Calculated properties

Calculations on Pd$_{2}$GeBi (Cm) (at 2.5 GPa) with RPBE yield a density of states within about 0.2 eV of the Fermi level of 0.341 states/eV per atom. Calculations on ordered In$_{1.5}$Ga$_{0.5}$O$_{3}$ (R3) (+2.4% biaxial strain in the (0001) plane) with r2SCAN+D3(BJ) yield a theoretical smallest direct gap of 1.990 eV. With rSCAN, we obtain for the platinum nickel silicide PtNiSi$_{4}$ (R$\bar{3}$m) (at 2.5 GPa) a density of states within about 0.2 eV of the Fermi level of 0.301 states/eV per atom. Calculations on the manganese niobium antimonide MnNbSb$_{2}$ (P$\bar{3}$m1) with PET-OMat-S (machine-learned potential) yield a shear modulus (Hill average) of 50.49 GPa, a Young's modulus (Hill average) of 127.0 GPa, an elastic constant C11 of 119.5 GPa, an elastic constant C12 of 57.22 GPa, an elastic constant C13 of 74.41 GPa and an elastic constant C33 of 144.1 GPa. With PBE+U, we obtain for Li3Cr2NiO6 (C2/m) a volume of 9.0 Å³ per atom. With MACE-MPA-0 (machine-learned potential), we obtain for the titanium indium aluminum oxide Ti$_{4}$InAlO$_{2}$ (P$\bar{6}$m2) an elastic constant C44 of 91.36 GPa. With PBE, we obtain for ordered Ti$_{0.25}$Hf$_{0.75}$O$_{2}$ (C2/m) a mean distance from the Hf site to its 6 nearest neighbours of 2.089 Å. Calculations on cubic PbCsF$_{3}$ (Pm$\bar{3}$m) (+1.5% biaxial strain in the (001) plane, other dimensions held) with PBEsol yield a mean distance to the nearest neighbour of 2.620 Å, a shortest distance from F to its first shell of neighbours of 2.402 Å and a longest distance from F to its first shell of neighbours of 2.438 Å. With PBE, we obtain for Ga2AlSb3 (Imm2) (remark: without LO-TO splitting) a highest zone-center phonon of 303 cm⁻¹. With r2SCAN, we obtain for Sr2HfTiO6 (P4mm) (remark: doubtful) an electron effective mass of 0.74 electron masses. Calculations on TlLuPI (R3m) (-1.2% biaxial strain in the (0001) plane) with PBE+D3 yield a theoretical band gap of 1.66 eV. With PBE, we obtain for the yttrium aluminum oxide Y$_{3}$AlO$_{6}$ (Cm) a density of 4.357 g/cm³, a mean distance to the nearest neighbour of 2.028 Å, a lattice constant a of 12.12 Å, a lattice constant b of 3.402 Å, a lattice constant c of 7.547 Å and a β of the conventional cell of 107.3 °.